Computed values

r2SCAN+rVV10 predicts that monoclinic C5H13ClN2O2 in P21 has a ratio of bulk to shear moduli (K/G) of 2.46, a speed of longitudinal sound waves of 4.97 km/s, a vt of 2.55 km/s, an average acoustic velocity of 2.86 km/s, a Debye temperature of 420 K and a κph,min of 1.4 W/(m·K).